Calculated properties

## palladium (Pd) (No. 166), (0001) surface, t_film = 6.8 Å
HSEsol results
calculated band-gap energy: 0.00 eV
experiment: bulk Pd (phase not stated): band gap = 0 eV (a metal, no gap)

## Zr3GeN (No. 63)
TM results
electronic DOS in a window of about ±0.4 eV centered on the Fermi energy: 0.466 states/eV per atom

## ordered CaPb2Te1.5Se1.5 (No. 47)
DFT-PBEsol results
50th-percentile optical transition energy: 2.763 eV

## Ti4InBiN2 (No. 187), (11-20) surface, t_film = 4.8 Å
DFT-PBEsol results
surface energy per unit area: 1.59 J m-2